cubic silicon (Fd-3m), B on Si's site at the Lomer edge dislocation, Burgers vector 1/2⟨110⟩, line along ⟨110⟩, glide plane (001), core structure: 5/7 ring, one defect per 15.4 Å of line by HSE06 on r2SCAN geometries (remark: the same calculation in r2SCAN missed its lab check; the crystal between the cell's cores is strongly sheared) -> binding energy to the dislocation (positive = attractive) at a Fermi level 0.23 eV above the VBM 0.86 eV, binding energy to the dislocation (positive = attractive) at a Fermi level 0.93 eV above the VBM 0.86 eV